Simulation summary

Q: What does r2SCAN molecular dynamics give for the recoil ejection of H2O from the surface of reconstructed amorphous Al$_2$O$_3$ with OH, plus 5.4 HF per nm² (single-trajectory MD, 1.136 eV outward-normal recoil of the intact H$_2$O, which has no covalent bonds to the surface and its O 0.96 Å below the highest atom, 1.11 nm² cell, 0 K) (remark: may be off, as the trajectory didn't conserve energy well; a learned potential made the glass)?
A: The restoring force on H$_2$O at 155.8 fs is 0.05 eV/Å.